Calculations on the (0 1 0) face of NbMo5 (space group C2/m, #12) (8.9 Å film) with BEEF-vdW (remark: doubtful) yield a density of states within about 0.2 eV of the Fermi energy of 0.812 states/eV per atom.
Calculations on the (0 1 0) face of TiMo (space group Pmmn, #59) (11.0 Å film) with r2SCAN yield a density of states within about 0.2 eV of the Fermi energy of 1.160 states/eV per atom.
Calculations on the (1 0 0) face of TiVAl2 (space group I4/mmm, #139) (7.7 Å film) with r2SCAN+D3(BJ)-ATM yield a density of states within about 0.2 eV of the Fermi energy of 0.662 states/eV per atom.
Calculations on La5PSb4 (space group I4/mmm, #139) with PBEsol yield a density of states within about 0.2 eV of the Fermi energy of 0.138 states/eV per atom, an isotropic shear modulus μ (Hill approximation) of 32.96 GPa, a Young's modulus E in the Hill approximation of 83.51 GPa, a second-order elastic constant C11 of 101.3 GPa, a second-order elastic constant C12 of 60.88 GPa and a second-order elastic constant C13 of 15.82 GPa.